Compound; System; Functional; Combined contribution of all barium atoms to the net spin magnetisation [electrons]; Combined contribution of all hafnium atoms to the net spin magnetisation [electrons]; Combined contribution of all oxygen atoms to the net spin magnetisation [electrons]; Combined contribution of all tantalum atoms to the net spin magnetisation [electrons]
monoclinic HfO2; complex formed by a substitutional Ba impurity at the Hf site and a substitutional Ta impurity at the Hf site, q = -2, S = 1/2, approximately C1 symmetry; DD-PBE0 on HSE06 geometries; 0.00; 0.08; 0.26; 0.66